Simulation summary

formula & symmetry & theory & reflectivity at 450 nm [%] & reflectivity at 550 nm [%] & reflectivity at 633 nm [%] & reflectivity at 650 nm [%] \\
\hline
Sc$_{2}$TeS & R3m & r²SCAN & 31 & 35 & 44 & 45 \\
Au$_{2}$Pd$_{2}$Ti & P2$_{1}$/m & r²SCAN & 66 & 58 & 54 & 54 \\
LaNi & Cmcm & r²SCAN & 53 & 58 & 59 & 59 \\
Mg10Zn3In3 & P-62m & r²SCAN & 84 & 85 & 84 & 84 \\
Hf2PtP & P21/m & r²SCAN & 41 & 43 & 45 & 45 \\
InRhGd & P-62m & r²SCAN & 54 & 50 & 50 & 49 \\
Fe$_{4}$MoV$_{5}$ & P4/mmm & r²SCAN & 54 & 54 & 54 & 53 \\
ZrCaSb & P4/nmm & r2SCAN+rVV10 & 39 & 36 & 34 & 38 \\